gaseous MoCp, name: (cyclopentadienyl)molybdenum by r²SCAN-D4//ωB97X-D3(BJ) → vertical ionisation energy (VIE) 6.20 eV, IE_ad 5.93 eV
SiO₂ on fully strained Si₀.₇₅Ge₀.₂₅(001) (a_∥ = a_Si), Si dangling bond (backed by two Si and one Ge, a model of the Pb1 centre) near the interface, 1.0 Å into the Si0.75Ge0.25 from interface 1, total charge 0, reaction: Si• + HF → Si-F + H by r²SCAN + transition-state theory with a kT/h prefactor (remark: one path at one site in one model; a route with other bond changes is lower; an end point may not be fully relaxed; more than one step, with one saddle converged; the path dips below its start; not checked against measurements) → log₁₀ of the forward reaction rate (s⁻¹) including zero-point energy at 125 °C -6.4, log₁₀ of the forward reaction rate (s⁻¹) including zero-point energy at 400 °C 1.7
gas-phase reaction CH3CCC(CH3)O → CH3C(O)CCCH2 + H by CCSD(T)//PBE0-D3(BJ) (remark: not checked against measurements) → heat of reaction, ΔH, at 298 K 378.7 kJ mol⁻¹
Ge(110), with one H on each top Ge atom, etch step (*Ge)(*GeH)2GeH + H(g) → (*GeH)2GeH2 + *Ge• (H• breaking the Ge-Ge back bond), 1.36 nm² cell by HSE06-D3(BJ)//r²SCAN+rVV10 with a ωB97M-V cluster correction (remark: not checked against measurements) → reaction energy from separated reactants to product -1.02 eV
beta-Si₃N₄ (P6₃/m), V_Si, charge -1, spin 1/2, about C1 symmetry, nucleus: N with 2 Si at 1.63 Å, 3.18 Å from the atom with the most spin by HSE06 → atomic p spin population ρ_p (PAW sphere) 0.018 electrons
adsorbate-free cubic-phase TaN(100) with structural distortion, surface Ta atom (bonded to 5 N, and to N of the adsorbate; 0.5 Å below the adsorbate-free surface's top heavy atom; one of 2 alike) beside intact adsorbed NH2, adsorbed at an areal density of 0.65/nm² by r²SCAN on r²SCAN+rVV10 geometries (remark: the thin slab distorts; the surface is metastable, as it has a lower form) → Bader charge on Ta in the ground state 1.86 e, Q_Bader of Ta (final state, incl. core-hole charge) 1.38 e
unsupported (001) nanosheet comprising 6 cationic layers of orthorhombic Pca21-Hf₀.₅Zr₀.₅O₂, polar axis: c, cation order: alternating Hf/Zr planes, NH₃ uptake per face: 2 per 26 Å² cell, face labels: by as-cut polarization by r²SCAN+rVV10 (remark: not checked against measurements; the film left that phase as it relaxed, and what it became depends on the search) → mean d(M–O_4c) at the P⁻ surface 2.18 Å, Bader charge averaged over O atoms bound to 4 cations on the face with negative polarization charge -1.36 e, average M–OH bond length for OH attached to 1 metal center at the P− surface 2.09 Å, mean q_Bader of OH bound to 1 cation (P− surface) -0.70 e
Ni in place of one Cu atom 5.4 Å below the Cu(100) surface by rev-vdW-DF2 (remark: this method missed its lab check on pure metals) → substitutional incorporation energy of Ni from its ferromagnetic elemental solid, with the displaced Cu placed in solid Cu -0.03 eV
the reaction CH2CCCH* → CH2CC* + CH* on Rh(211) by harmonic transition-state theory on r²SCAN+rVV10//rev-vdW-DF2 (remark: the same calculation in rev-vdW-DF2 missed its lab check on barriers; the slab's lower magnetic state isn't used) → log10 of the forward rate constant in s⁻¹ at 200 °C 0.9, log10 of the forward rate constant in s⁻¹ at 300 °C 3.0, log10 of the forward rate constant in s⁻¹ at 400 °C 4.5, log10 k_b (s⁻¹ per site, unit coverages) at 300 °C -3.3
Σ15 (5-12)[11-2] symmetric tilt grain boundary in bcc W by PBEsol (remark: the same calculation in r2SCAN missed its lab check) → grain boundary energy 2.693 J m-2
clean Si(100)-p(2×2) with buckled dimers, surface Si atom (bonded to 3 Si, and to O of the adsorbate; 0.4 Å below the adsorbate-free surface's top heavy atom) beside intact adsorbed acetone, adsorbed at an areal density of 0.85/nm² by PBEsol ΔSCF on r²SCAN+rVV10 geometries → Si 2p3/2 BE (vs. E_vac of the adsorbate-free surface, one-point calibration to experiment) 104.68 eV, Si 2p3/2 CLS relative to the substrate component 0.34 eV
S-for-Ni substitution at the (011) twin boundary of MnP-structure NiSi, solute coverage of 1.51 nm⁻² by LAK + Landauer transport (remark: the same calculation in r2SCAN missed its lab check on pure metals' clean boundaries; may not be converged) → additional specific resistance due to the solute 0.35 fΩ m², resistance-area product 2.23 fΩ m², R̄ 55.5 %, specific Landauer conductance (per unit area) 0.2485 ×10¹⁵ S/m²